DFT results

DFT-LDA predicts that Ag2CuSnSe4(100) in I-42m (5.7 Å film) (remark: doubtful: it includes the strain energy of another functional's geometry) has a surface energy per unit area of 0.69 J m-2.

PET-MAD-S 1.6 (machine-learned potential) predicts that ordered Ta<sub>0.5</sub>Nb<sub>0.5</sub>Mo<sub>5</sub> in C2/m has a bulk modulus of 172 GPa.

DFT-LDA predicts that antimony at the silicon position (site 1 of 2) in MoSi<sub>7</sub>C<sub>8</sub> in I-4m2 (sublattice concentration 1/14) (remark: doubtful: it includes the strain energy of another functional's geometry) has a substitutional energy of 3.91 eV.

HSE06 hybrid DFT predicts that the (001) surface of Mn6Co5Pt in Immm (18.2 Å film) has a computed band gap of 0.00 eV.

SOGGA11-X gives La<sub>2</sub>FeAlO<sub>6</sub> (lanthanum iron aluminum oxide) in I4/m (remark: not the ground state) a computed energy of the lowest unoccupied state relative to the highest occupied state of 6.287 eV and a maximum local spin moment of 4.271 μ_B.

DFT (PBEsol) predicts that Pr2Ni2ON3 in Fmmm has a magnetic moment per atom of 0.29 μB/atom.

AM05 gives the (100) surface of La-Zr-Ga compound LaZr<sub>2</sub>Ga<sub>2</sub> in I4/mmm (8.5 Å thin film) a work function φ of 2.64 eV.

SOGGA predicts that the (100) surface of In-Sn-Bi compound InSnBi in I4mm (9.0 Å thin film) has a work function φ of 3.97 eV.